rhombohedral Li₄CaMgSi₂ (R3m) / PBE (remark: doubtful: it includes the strain energy of another functional's geometry) / formation energy -0.19 eV per atom
rhombohedral ordered Mg₀.₅Zn₀.₅O (R3̄m) / PBE / formation energy -2.01 eV per atom
rhombohedral ordered InP₀.₈As₀.₂ (R3m) / PBEsol / formation energy -0.20 eV per atom
tetragonal Sr₂TiSnO₆ (P4/mmm) / PBE / formation energy -2.66 eV per atom
Mg2ZnCd5O8 (Pm) / MACE-MPA-0+D3(BJ) (machine-learned potential) / formation energy -1.60 eV per atom
K2TaNbO6 (Fm-3m) / PW91 / formation energy -2.65 eV per atom
MgCdZn2O4 (P3m1) / MACE-MPA-0 (machine-learned potential) / formation energy -1.74 eV per atom
ZrSi2N4 (P21/m) / PBEsol / formation energy -1.23 eV per atom
hexagonal CaMg₂S₃O₁₂ (P6₃/m) / PBE / formation energy -2.05 eV per atom
tetragonal TiTa₂N₃ (I4/mmm) / vdW-DF-cx (remark: doubtful: it includes the strain energy of another functional's geometry) / formation energy -1.62 eV per atom
ceria (cerium dioxide) (Fm3̄m) / MACE-MPA-0 (machine-learned potential) / formation energy -3.62 eV per atom [measured: formation enthalpy -1088.7 kJ/mol (298 K)]
cubic Co₃Ag (Pm3̄m) / PBEsol / formation energy 0.36 eV per atom